First-principles data

Calculations on an O vacancy near the interface of SiO2 on the polar faces of GaN (3.0 Å into the amorphous SiO2 from interface 1, the Ga face, (0001), of GaN against SiO2, total charge 0, reaction: among the atoms of Si-Si + HF, a step that breaks Ga-F, Si-Si and O-H and forms Ga-H, Si-F and Si-F) with r2SCAN+rVV10 (remark: one path at one site in one model; a more direct path may be much lower; more than one step, with one saddle converged; not checked against measurements) yield an apparent reaction barrier measured from the isolated neutral site and gaseous HF of -0.05 eV.

Calculations on a regular Si-Ge bond near the interface of SiO2 on Ge(001) (0.2 Å into the amorphous SiO2 from interface 2, total charge 0, reaction: Si-Ge + HF → Si-F + H-Ge) with r2SCAN+rVV10 (remark: one path at one site in one model; an end point may not be fully relaxed; not checked against measurements) yield an apparent reaction barrier measured from the isolated neutral site and gaseous HF of 0.93 eV and an energy change from the isolated neutral site and gaseous HF to the final state of -0.83 eV.